First-principles data

In-Ga-O in the amorphous phase (In:Ga at. ratio 2:1), H atom (neighbours In at 1.94 Å (which has 5 O), In at 1.94 Å (5 O); nearest O at 2.52 and 2.60 Å) at an O vacancy holding one H (charge +1; as H on metal; the missing O was bonded to 3 In and 1 Ga; nearest metals In at 2.1 Å, Ga at 2.1 Å, In at 2.4 Å, In at 2.6 Å and In at 3.3 Å)
functional: HSE06 on r2SCAN geometries
remark: such values missed their lab check, which had only other elements; a learned potential made the glass
²H quadrupole coupling constant C_Q: 0.037 MHz
quadrupole asymmetry parameter η: 0.88

non-crystalline InGaZnO4, O atom (bonded to 2 Ga and 1 Zn; 3.20 Å from the defect) at an O vacancy (charge 0; the missing O was bonded to 1 Ga and 2 Zn; nearest metals Zn at 1.8 Å, Zn at 2.4 Å, Ga at 3.5 Å, Zn at 3.6 Å and Zn at 3.6 Å)
functional: LAK on r2SCAN geometries
remark: such values missed their lab check; a learned potential made the glass; it may ionize in a larger cell; includes a lasting rearrangement of the glass
NQCC C_Q for ¹⁷O: 4.17 MHz

cleavage of cyclo[CH(SiH3)CHCHCHCH]* to give C5H5* and SiH3* over Si-terminated IrSi(011) (unit cell with b < a < c)
functional: harmonic transition-state theory on r2SCAN+rVV10//rev-vdW-DF2
remark: the same calculation in rev-vdW-DF2 missed its lab check on barriers; a much lower path may exist; it probably has a faster way to split
decadic logarithm of the forward rate coefficient in s⁻¹ at 200 °C: -9.7
decadic logarithm of the forward rate coefficient in s⁻¹ at 300 °C: -5.9
decadic logarithm of the forward rate coefficient in s⁻¹ at 400 °C: -3.2
300 °C reverse rate constant per site at unit coverages, log10(k/s⁻¹): -14.9
log10 of the reactive sticking coefficient at 300 °C: -7.0

BSG dielectric containing four boron atoms per 15 silicon atoms (represented by Si30B8O72), reaction B-O + NH3 → B-NH2 + H-O of one molecule with one B-O bond, for cleavage of one typical 1.36 Å bond between the B under attack (bound to 3 O) and the departing O (bound to 1 B and 1 Si, bond angle 145°)
functional: r2SCAN+rVV10
remark: this method missed its lab check on reaction energies; the glass is a bond-switching model
ΔG_rxn (25 °C, each gas at 1 bar): 0.84 eV
ΔG_rxn (400 °C, each gas at 1 bar): 1.46 eV
ΔG_rxn (900 °C, each gas at 1 bar): 2.25 eV

a-SiO2 slab with 4.1 surface OH per nm², 1,2-ethanedithiol adsorbed, cell footprint 1.45 nm²
functional: transition-state theory on rev-vdW-DF2//r2SCAN+rVV10
remark: not checked against measurements; one patch of a glass that a learned potential made; the slab has a lower form
Arrhenius parameter Ea of molecular desorption at 250 °C: 0.78 eV
log10 of the molecular desorption rate constant in s⁻¹ at 150 °C: 7.3
log10 of the molecular desorption rate constant in s⁻¹ at 250 °C: 9.1
log10 of the molecular desorption rate constant in s⁻¹ at 350 °C: 10.2
log10 of the molecular desorption rate constant in s⁻¹ at 450 °C: 11.1

amorphous Al2O3 with 7.2 OH per nm², reaction Ru(tmm)(CO)3 → Ru(tmm)(CO)2* + CO (Ru(tmm)(CO)3 = tricarbonyl(trimethylenemethane)ruthenium) at a full inhibitor layer of (dimethylamino)trimethylsilane (bound by SiMe3(NMe2) + H* → SiC3H9* + C2H7N; 2.7 per nm²), 1.11 nm² cell, gas at 10 Pa
functional: transition-state theory on optB88-vdW//r2SCAN+rVV10
remark: not checked against measurements; a higher saddle may lie on the way; from a constrained structure, not a true saddle; one patch of a glass that a learned potential made; the slab has a lower form; with estimated vibrations
log10 of the net rate per site in s⁻¹ at 150 °C, ignoring competing reactions: -29.9
log10 of the net rate per site in s⁻¹ at 250 °C, ignoring competing reactions: -24.3
log10 of the net rate per site in s⁻¹ at 350 °C, ignoring competing reactions: -20.4

[Ti(NH2O)(OH)3(H2O)]⁰(aq), roughly octahedral, singlet, ligand bound by 1 O on N and 1 amine N; ligand, in any protonation state: hydroxylamine
functional: ωB97M-V/SMD//B3LYP-D4 with no outer waters
Wiberg bond order from Ti to the ligand's O on N: 0.73
Wiberg bond order of the Ti–N(amine) bond: 0.39
smallest WBI between Ti and coordinated OH⁻: 0.87
largest Ti–hydroxide Wiberg bond order: 0.97
Wiberg bond index (WBI) of the Ti–water bond: 0.13

gas-phase dissociation Te(OH)(OEt)⁻ → Te(OEt) + OH⁻
functional: ωB97M-V//ωB97X-D3(BJ)
remark: not checked against measurements
D(0 K): 2.21 eV

SiGe (F-43m) with Ga on 3.12% of the Ge sites (7.3×10²⁰ cm⁻³), ordered alloy, periodic array of neutral dopants, at the undoped r2SCAN lattice, no spin-orbit coupling
functional: TASK on r2SCAN geometries
remark: not checked against measurements
valence band maximum relative to the Fermi level: 0.322 eV
Fermi level position below the conduction band minimum: 1.373 eV

interstitial O in amorphous In-Ga-Zn oxide (In:Ga:Zn = 2:1:2), at a site where it rests at charge 0 as a peroxide ion, with O bonded to Ga at 2.05 Å, In at 2.24 Å, and O bonded to Ga at 1.91 Å, In at 2.21 Å, Fermi level at the conduction band minimum, against ½O2
functional: HISS
remark: a learned potential made the glass; not checked against measurements, and a related check on crystals missed; a single hole may be bound too weakly; one site in one model
charged-state formation energy (q = -1): 0.18 eV

Br + Rh system (two neutral atoms in free space), most stable electronic state found within the spin-unrestricted approach
functional: scalar-relativistic r2SCAN
remark: spin-contaminated, so the true ground state's may differ
number of excess majority-spin electrons at a distance of 0.3 Å: 0.00

Se vacancy near the interface of h-BN on monolayer WSe2, depth 1.6 Å in the WSe2 monolayer from interface 2, 3 W neighbours
functional: HSE06+D3(BJ)
remark: one site in one model; this method missed its lab check
a_iso (183W, atom with the most spin, q = -1): -16.1 MHz

CH3C(CH3)NH surface species on an Al3Ta(110) slab with aluminum termination
functional: optB88-vdW//rev-vdW-DF2
remark: the same calculation in rev-vdW-DF2 missed its lab check on binding energies
Gibbs free energy change on adsorption (harmonic) at 200 °C and 10 Pa: -0.03 eV
Gibbs free energy change on adsorption (harmonic) at 300 °C and 10 Pa: 0.22 eV
Gibbs free energy change on adsorption (harmonic) at 400 °C and 10 Pa: 0.47 eV

Pd3TlH (Pm-3m), r2SCAN structure
functional: LAK
specific Sharvin conductance, (001) plane: 0.145 ×10¹⁵ S/m²
specific Sharvin conductance, (110) plane: 0.150 ×10¹⁵ S/m²
specific Sharvin conductance, (111) plane: 0.154 ×10¹⁵ S/m²

Al(N(CH3)2)2Cl surface species on the (Al,Ni)-terminated NiAl(110) facet
functional: r2SCAN+rVV10//rev-vdW-DF2
remark: the same calculation in rev-vdW-DF2 missed its lab check on binding energies
Gibbs free energy change on adsorption (harmonic) at 200 °C and 10 Pa: -1.29 eV
Gibbs free energy change on adsorption (harmonic) at 300 °C and 10 Pa: -0.97 eV
Gibbs free energy change on adsorption (harmonic) at 400 °C and 10 Pa: -0.65 eV

monoclinic HfO2 (P21/c), Re on Hf's site, net spin 1 μB at charge +2 and 2 μB at charge +1
functional: DD-r2SCAN + one-dimensional multiphonon theory with HSE06 coupling
remark: the host also self-traps holes; from an extrapolated curve; such values missed their lab check badly, and real capture can be far faster
σp (direct multiphonon, 300 K, q = +1): 7.3e-22 cm²